| formula | symmetry | method | remark | ΔE_mix vs. I4/mmm HfGa3 and I4/mmm HfAl3 [meV/atom] |
|---|---|---|---|---|
| Al2GaHf | F222 | HSEsol | doubtful: it includes the strain energy of another functional's geometry | 2.616 |